* Mo(110)/double-layer graphene coincidence interface containing Nb, lowest-energy site, 1 solute per 1.12 nm² of interface area, 16:22 surface unit-cell matching, 6.2° relative rotation, graphene strains -0.1% and -2.6%: r2SCAN+rVV10 (remark: an idealized interface, with no sites tried inside the graphene) shortest Nb-C distance from the solute 2.44 Å, shortest Nb-Mo distance from the solute 2.78 Å, Bader charge of the Nb solute 0.87 e, Hirshfeld magnetic moment of the Nb solute 0.00 μB, Voronoi volume of the Nb solute 15.9 Å³